Calculated properties

Cd3HgS4 in Pm, no. 6
functional: HSE
theoretical band-gap energy: 1.7 eV

Ba4GaO in Pmn21, (110) surface, 12.4 Å film
functional: optB88-vdW
theoretical band-gap energy: 0.0 eV

Zr2TiO6 (100) surface in P4_2/mnm, no. 136, 4.8 Å slab
functional: HSE
theoretical band-gap energy: 5.4 eV

Sc6Se2S3 (010) surface in C2/m, no. 12, 5.5 Å slab
functional: r2SCAN+D3(BJ)
theoretical band-gap energy: 0.0 eV

Ta2NiGe in P2_1/m, no. 11
functional: GGA-PBEsol
theoretical band-gap energy: 0.0 eV

IrAl2 in Cmcm, (001) surface, 17.8 Å film
functional: GGA-PBEsol
theoretical band-gap energy: 0.0 eV

Mg2ScPd2 (10-10) surface in P-3m1, no. 164, 11.7 Å slab
functional: HSE
theoretical band-gap energy: 0.0 eV

PtAu4Ag4 (001) surface in I4/mmm, no. 139, 4.1 Å slab
functional: HSEsol
theoretical band-gap energy: 0.0 eV